We ran r²SCAN ΔSCF on r²SCAN+rVV10 geometries on a surface O atom (bonded to 4 Al; 2.6 Å below the adsorbate-free surface's top heavy atom; one of 2 alike) beside reacted GaMe3 (split into C2H6Ga (on O) and CH3 (on Al)) on bare amorphous Al2O3 (coverage 0.90 per nm²) (remark: its lab check passed, but had no case like this; one small patch, and a learned potential made the glass; other products may be lower) and found that its E_B(O 1s) (adsorbate-free surface E_vac = 0, calibrated to one experimental line) is 537.12 eV, its binding energy offset of the oxygen 1s photoemission peak from the substrate's own peak is 0.24 eV, its initial-state contribution to the O 1s core-level shift relative to the substrate peak is 0.45 eV and its ΔBE_final(O 1s) vs. substrate peak is -0.21 eV.